First-principles data

Crystal; Symmetry; Theory; Result
Tl2UZrO6; No. 225; r2SCAN meta-GGA; volume 15 Å³/atom
FeRh4CuGa2; No. 123; r2SCAN meta-GGA; "nearest neighbours (Fe–Rh) 2.58 Å; nearest neighbours (Rh–Cu) 2.58 Å; nearest neighbours (Rh–Ga) 2.58 Å"